| Crystal | Case | Theory | Remark | Spin population summed over all Si atoms [electrons] | Spin population summed over all Sn atoms [electrons] |
|---|---|---|---|---|---|
| c-silicon | nearest-neighbor V_Si–Sn_Si pair, defect charge -1, spin quantum number 1/2, local symmetry approx. C2h | DD-PBE0 on HSE06 geometries | sensitive to the k-mesh | 1.00 | 0.00 |